Simulation summary

The model's 48 P atoms bonded to four In in the InP in a stack of In-terminated InP(001)/Al2O3 heterostructure was studied in PBEsol on HSE06 geometries (remark: atoms' shifts narrowly missed their lab check; one small model of the interface), where its mean initial-state P 2p binding-energy shift (relative to the mean line inside the InP) equals -0.02 eV, its lowest initial-state P 2p binding-energy shift (relative to the mean line inside the InP) equals -0.47 eV and its highest initial-state P 2p binding-energy shift (relative to the mean line inside the InP) equals 0.18 eV.